Simulation summary

Compound, Symmetry, Functional, Remark, ΔHf [eV atom⁻¹]
rhombohedral CoAg6, "R-3m, no. 166", DFT-PBEsol, -, 0.25
trigonal LaTiPt2Ge2, "P-3m1, no. 164", SevenNet-l3i5 (machine-learned potential), -, -0.96
tetragonal MnNiZn4Cd2, "P4/mmm, no. 123", MACE-MPA-0 (machine-learned potential), -, 0.04
rhombohedral Ag3CuSe2, "R32, no. 155", DFT-r2SCAN, -, -0.11
Bi3Sb2Se2, C2/m, DFT-PBEsol, -, -0.09
rhombohedral Cd6Au, "R-3, no. 148", SevenNet-l3i5 (machine-learned potential), -, -0.06
trigonal HgSbAs, "P3m1, no. 156", optB88-vdW, doubtful: it includes the strain energy of another functional's geometry, -0.05
BaTiSb2, Cmcm, OFR2, -, -0.73